{"compound": "monoclinic MgAg3ZnGa", "space_group": "No. 11", "method": "WC", "remark": "doubtful: it includes the strain energy of another functional's geometry", "formation energy [eV/atom]": -0.10}
{"compound": "KInH", "space_group": "R-3m", "system": "(11-20) surface, 5.1 Å film", "method": "r²SCAN", "calculated E_g^dir [eV]": 0.508}